## Ru(0001)-(2×2) with 0.25 ML of O in hcp sites, C atom (in C2H6In; bonded to 3 H and In; one of 2 alike) of the adsorbed product of the step InMe3 → InMe2* + Me*, coverage = 0.99/nm2
r2SCAN on r2SCAN+rVV10 geometries results
remark: the product may have lower forms
Bader charge of C (ground state): -0.39 e
Bader charge of C (with the core hole, counting its charge): -1.22 e
adsorbate's gain of Bader electrons with the core hole (which overstates the charge transfer): 0.51

## Si2N2O (Cmc21), B on Si's site next to C on N's site, charge 0, atom: C with 1 B at 1.62 Å and 2 Si at 1.87 Å, part of the defect
r2SCAN results
Bader charge of C (ground state): -1.67 e

## a-SiO$_{2}$ (4.1 OH/nm²), C atom (bonded to H, 2 C and Mg; one of 6 alike) of intact adsorbed MgCp2, coverage = 0.69/nm2
r2SCAN on r2SCAN+rVV10 geometries results
remark: one small patch, and a learned potential made the glass; the surface is metastable, as it has a lower form; partly dissociated, with a bond stretched by over 18%
Bader charge of C (ground state): -0.16 e
range of the initial-state C 1s shifts over the like atoms (highest less lowest): 0.23 eV

## hydroxylated (1-102) surface of α-Al$_{2}$O$_{3}$ with OH coverages of 4.1 nm⁻² (terminal) and 4.1 nm⁻² (bridging), C atom (in C2H6Al; bonded to 3 H and Al, and to Al of the surface) of reacted AlMe3 (split into C2H6Al (on Al and O) and CH3 (on Al)), coverage = 0.82/nm2
r2SCAN on r2SCAN+rVV10 geometries results
remark: other products may be lower
Bader charge of C (ground state): -0.93 e
Bader charge of C (with the core hole, counting its charge): -1.50 e
adsorbate's gain of Bader electrons with the core hole (which overstates the charge transfer): 0.16